We ran r2SCAN+rVV10 on Pt/Mg(0001) (single adatom) (remark: the adatom is metastable, as it's lower once it enters or rearranges the surface) and found that its nearest-neighbour distance to Mg at the preferred adsorption site is 2.45 angstrom, its Δz from the clean surface's topmost atom, at the most stable binding site is 1.38 angstrom and its size of the adatom's Hirshfeld spin moment at its lowest-energy binding site is 0.00 μ_B.